With PBEsol, we obtain for Sr2IrGaN [No. 123] a lowest optical phonon at the zone centre (negative if imaginary) of 23.96 cm⁻¹.
Calculations on Be2CdZnSe4 [No. 38] with PBEsol yield a lowest optical phonon at the zone centre (negative if imaginary) of 47.76 cm⁻¹, a mean electronic relative permittivity of 6.851 and a long-wavelength refractive index (mean over directions) of 2.618.
Calculations on Hg4S3Se [No. 8] with PET-OMat-S (machine-learned potential) yield a lowest optical phonon at the zone centre (negative if imaginary) of 24.05 cm⁻¹.
With HSE06, we obtain for AgTlSe2 [No. 166] (-1.2% (11-20) biaxial strain) (remark: doubtful: the cells may differ in a second way, such as a distortion that only some of them made, so their differences needn't come from the stated change) a lowest optical phonon at the zone centre (negative if imaginary) of 31.94 cm⁻¹.
Calculations on Cu2HgIn2Se5 [No. 8] with r2SCAN yield a lowest optical phonon at the zone centre (negative if imaginary) of 24.30 cm⁻¹.
With rev-vdW-DF2, we obtain for CsCaIrH6 [No. 216] a lowest optical phonon at the zone centre (negative if imaginary) of 52.39 cm⁻¹.
With r2SCAN, we obtain for MgAl2Se4 [No. 111] a lowest optical phonon at the zone centre (negative if imaginary) of 93.38 cm⁻¹, a mean lattice thermal conductivity at 300 K of 12.81 W/(m K), a lattice thermal conductivity across the c axis at 300 K of 15.29 W/(m K), a lattice thermal conductivity along the c axis at 300 K of 7.845 W/(m K) and a mean lattice thermal conductivity at 300 K with a single isotope of each element of 13.53 W/(m K).
With MACE-MPA-0 (machine-learned potential), we obtain for GaAl4P5 [No. 119] a lowest optical phonon at the zone centre (negative if imaginary) of 87.72 cm⁻¹.
Calculations on LiCaYF6 [No. 143] with PBEsol yield a lowest optical phonon at the zone centre (negative if imaginary) of 135.5 cm⁻¹, a mean electronic relative permittivity of 2.506, a long-wavelength refractive index (mean over directions) of 1.583 and a birefringence (extraordinary less ordinary index) of 0.019.
With PET-OMAD-S (machine-learned potential), we obtain for TiAg2In [F-43m] a lowest optical phonon at the zone centre (negative if imaginary) of 123.8 cm⁻¹.
With MACE-MPA-0 (machine-learned potential), we obtain for LaGaSeS [No. 6] a lowest optical phonon at the zone centre (negative if imaginary) of 82.50 cm⁻¹.
Calculations on Cs2MoF5 [No. 123] with r2SCAN (remark: not the ground state) yield a lowest optical phonon at the zone centre (negative if imaginary) of 46.51 cm⁻¹.
With PBEsol, we obtain for Sr2Zn2BiSbF2 [No. 99] a lowest optical phonon at the zone centre (negative if imaginary) of 32.35 cm⁻¹.
Calculations on zircon-type YVO4 (-1.5% (001) biaxial strain) with PBEsol yield a lowest optical phonon at the zone centre (negative if imaginary) of 61.29 cm⁻¹, a mean electronic relative permittivity of 4.359, a long-wavelength refractive index (mean over directions) of 2.088 and a birefringence (extraordinary less ordinary index) of 0.203. Experimentally, unstrained YVO4 (I41/amd) has a refractive index of 1.97 (at 800 nm). Experimentally, unstrained YVO4 (tetragonal, I41/amd) has a size of the birefringence of 0.23 (single crystal, at 589 nm).
With PBEsol, we obtain for Fe2Mn3Ni [No. 12] (remark: not the ground state; doubtful) a lowest optical phonon at the zone centre (negative if imaginary) of 173.2 cm⁻¹.
Calculations on VSn2Se4Te2 [No. 12] (cell parameters taken from VPt2Se4Te2) with r2SCAN+rVV10 yield a lowest optical phonon at the zone centre (negative if imaginary) of 28.49 cm⁻¹.